Crystal & Space group & System & Method & Remark & Result \\
\hline
Mo3Al & Pm-3n & tungsten dopant on an aluminum site & optB86b-vdW on r²SCAN geometries & not checked against measurements & defect formation energy of dissolved W, chemical potentials fixed by bulk W and bulk Al 1.68 eV \\
diffusion of the pair of substitutional C and a vacancy on Si sites along the coincidence interface of C54 TiSi2(001) with Si-terminated 3C-SiC(111) & - & surface unit cell ratio 3:7, rotation angle 10.7°, SiC strain 1.6% and 1%, axis convention a < b < c & PBEsol & the same calculation in r2SCAN missed its lab check; an idealized interface & Em along [110] 1.79 eV; Em (in-plane, ⊥ [110]) 1.79 eV; lowest activation energy for migration along the boundary minus that in the bulk 0.57 eV; migration barrier in the easiest direction minus the bulk's, plus the segregation energy -2.28 eV \\
metal-insulator-metal stack (monoclinic HfO2(001), TaN(001) electrodes) & - & N atom (bonded to 1 Hf at 2.15 Å and 4 Ta at 2.26 to 2.32 Å; 2.7 Å from the defect's centre; 1.0 Å outside the electrode's outer plane) at interstitial H (1.8 Å into the monoclinic HfO2(001) from the electrode's outer plane) in a stack & r2SCAN & one small model of the interface; the stack has a lower, rebuilt form & Bader atomic charge QB(N) in the electronic ground state -1.65 e \\
TiN(100) slab, bare before N was replaced by 3 Cl at 2.8 per nm² & - & recoil ejection of TiCl from the surface, E_kick = 10.74 eV away from the surface along its normal, on TiCl as a whole incl. bridging ligands, single run, 1 Ti-N, 3 Ti-Cl and 1 Cl-Ti anchoring bonds, Ti 0.48 Å below the topmost atom, 0.71 nm² cell, 0 K & r²SCAN molecular dynamics & - & magnetisation integrated within the TiCl group's atomic spheres at t = 10.28 fs 1.07 μ_B; magnetisation integrated within the TiCl group's atomic spheres at t = 21.52 fs 1.25 μ_B; magnetisation integrated within the TiCl group's atomic spheres at t = 32.94 fs 1.40 μ_B; magnetisation integrated within the TiCl group's atomic spheres at t = 46.29 fs 1.57 μ_B; magnetisation integrated within the TiCl group's atomic spheres at t = 59.53 fs 1.71 μ_B; magnetisation integrated within the TiCl group's atomic spheres at t = 74.53 fs 1.78 μ_B \\